First-principles data

With r2SCAN on HSE06 geometries, we obtain for the point defect Te_O in monoclinic ZrO2 (space group P21/c) (charge -1, spin 1/2, on the O site with 3 Zr at a mean 2.09 Å, about C1 symmetry, nucleus: O with 4 Zr at 2.11 to 2.28 Å, 2.11 Å from the atom with the most spin) (remark: in a test radical the isotropic part was over 25% off the all-electron value) an a_iso(¹⁷O) of -2.26 MHz and a ¹⁷O dipolar hyperfine coupling T (A∥ = a_iso + 2T) of -6.02 MHz.
With PBEsol on HSE06 geometries, we obtain for the Hf_Al–Zn_Al center in α-Al2O3 (charge -1, spin 1/2, about C1 symmetry, nucleus: O with 2 Al at 1.78 to 1.88 Å, 1 Zn at 1.96 Å and 1 Hf at 2.13 Å, 2.13 Å from the atom with the most spin) an a_iso(¹⁷O) of -28.9 MHz, a ¹⁷O dipolar hyperfine coupling T (A∥ = a_iso + 2T) of -3.77 MHz, a nuclear quadrupole coupling constant of ¹⁷O of 2.33 MHz and a site spin magnetisation (Voronoi-cell integration) of 0.045 electrons.
Calculations on the Ge_Si–Li_i center in α-quartz SiO2 (space group P3221) (charge 0, spin 1/2, about C1 symmetry, nucleus: O with 1 Si at 1.60 Å and 1 Ge at 1.81 Å, 1.81 Å from the atom with the most spin) with PBEsol on HSE06 geometries (remark: this charge is never the stable one) yield an a_iso(¹⁷O) of -115 MHz, a ¹⁷O dipolar hyperfine coupling T (A∥ = a_iso + 2T) of -27.2 MHz, a nuclear quadrupole coupling constant of ¹⁷O of -4.64 MHz and a site spin magnetisation (Voronoi-cell integration) of 0.168 electrons.
Calculations on the point defect Rh_Hf in ordered Hf0.5Zr0.5O2 (space group Pc) (polar orthorhombic phase, Hf and Zr in alternate (001) planes, charge +1, spin 1, about C1 symmetry, nucleus: O with 1 Rh at 1.80 Å, 1 Hf at 2.48 Å and 1 Zr at 2.51 Å, 1.8 Å from the atom with the most spin) with HSE06 hybrid DFT yield an a_iso(¹⁷O) of -24.7 MHz, a ¹⁷O dipolar hyperfine coupling T (A∥ = a_iso + 2T) of 25.1 MHz, a nuclear quadrupole coupling constant of ¹⁷O of 2.80 MHz, a η of 0.57, a site spin magnetisation (Voronoi-cell integration) of 0.614 electrons and a net s-electron spin within the atom's projector augmented-wave sphere of 0.010 electrons.
With DD-PBE0 on HSE06 geometries, we obtain for the point defect Pd_Ga in β-Ga2O3 (charge 0, spin 1/2, on the Ga site with 6 O at a mean 2.00 Å, about C1 symmetry, nucleus: O with 3 Ga at 1.85 to 2.02 Å and 1 Pd at 2.23 Å, 2.23 Å from the atom with the most spin) an a_iso(¹⁷O) of -73.9 MHz, a ¹⁷O dipolar hyperfine coupling T (A∥ = a_iso + 2T) of -20.0 MHz, a nuclear quadrupole coupling constant of ¹⁷O of -2.49 MHz and a site spin magnetisation (Voronoi-cell integration) of 0.117 electrons.
With DD-PBE0 on HSE06 geometries, we obtain for the W_Hf–Zr_Hf center in baddeleyite-type HfO2 (charge 0, spin 1, about C1 symmetry, nucleus: O with 1 W at 2.13 Å and 3 Hf at 2.14 to 2.25 Å, 2.13 Å from the atom with the most spin) an a_iso(¹⁷O) of -0.36 MHz, a ¹⁷O dipolar hyperfine coupling T (A∥ = a_iso + 2T) of -2.63 MHz, a nuclear quadrupole coupling constant of ¹⁷O of -1.94 MHz and a site spin magnetisation (Voronoi-cell integration) of 0.058 electrons.
Calculations on the Ga_Sn–Zn_Sn center in rutile SnO2 (space group P42/mnm) (charge -2, spin 1/2, about Cs symmetry, nucleus: O with 1 Ga at 2.09 Å, 1 Sn at 2.14 Å and 1 Zn at 2.29 Å, with the most spin) with PBEsol on HSE06 geometries yield an a_iso(¹⁷O) of -23.9 MHz, a ¹⁷O dipolar hyperfine coupling T (A∥ = a_iso + 2T) of -92.9 MHz, a nuclear quadrupole coupling constant of ¹⁷O of -7.59 MHz and a site spin magnetisation (Voronoi-cell integration) of 0.651 electrons.
With PBEsol on HSE06 geometries, we obtain for the Mg_Si–O_C center in 4H-SiC (4H polytype, charge -1, spin 1/2, on the hexagonal site of C and the quasi-cubic site of Si, about Cs symmetry, nucleus: O with 2 Si at 1.75 Å and 1 Mg at 2.05 Å, part of the defect, 2.59 Å from the atom with the most spin) an a_iso(¹⁷O) of -53.5 MHz, a ¹⁷O dipolar hyperfine coupling T (A∥ = a_iso + 2T) of -2.79 MHz, a nuclear quadrupole coupling constant of ¹⁷O of -4.47 MHz and a site spin magnetisation (Voronoi-cell integration) of 0.031 electrons.
With HSE06 hybrid DFT, we obtain for the point defect Ru_Zn in wurtzite ZnO (charge 0, spin 2, about Cs symmetry, nucleus: O with 4 Zn at 1.97 to 1.98 Å, 3.59 Å from the atom with the most spin) an a_iso(¹⁷O) of -0.52 MHz, a ¹⁷O dipolar hyperfine coupling T (A∥ = a_iso + 2T) of -0.33 MHz, a nuclear quadrupole coupling constant of ¹⁷O of -0.25 MHz, a η of 0.77, a site spin magnetisation (Voronoi-cell integration) of 0.004 electrons and a PAW-sphere p spin population of the atom of 0.002 electrons.